Formula & Space group & Case & observed & Method & Result \\
\hline
HfSc2PdCu2Zn3 & Amm2, No. 38 & biaxial ε∥ = +0.75%, (001) plane & - & DFT (r2SCAN) & lattice parameter a 3.426 Å; lattice parameter b 12.32 Å; cell length c 6.998 Å; theoretical density 7.847 g/cm³; mean NN distance 2.619 Å; shortest Sc nearest-neighbour distance 2.762 Å \\
Na5AgAs2S8 & Pm, No. 6 & ε_[010] = +1.5%, uniaxial & - & DFT (r2SCAN) & lattice parameter a 6.799 Å; lattice parameter b 8.218 Å; cell length c 7.411 Å; theoretical density 2.523 g/cm³; mean NN distance 2.364 Å; shortest Na nearest-neighbour distance 2.688 Å \\
C11H7N & P21 & at 1.5 GPa & - & HSE06+D3 & lattice parameter a 3.754 Å; lattice parameter b 13.21 Å; cell length c 7.151 Å; theoretical density 1.455 g/cm³; mean NN distance 1.139 Å; shortest N nearest-neighbour distance 1.157 Å \\
cubic titanium trifluoride & - & - & TiF3 (R-3c): density 3 g/cm³ (powder) & DFT (PBEsol) & lattice parameter a 3.903 Å; theoretical density 2.928 g/cm³; mean NN distance 1.952 Å \\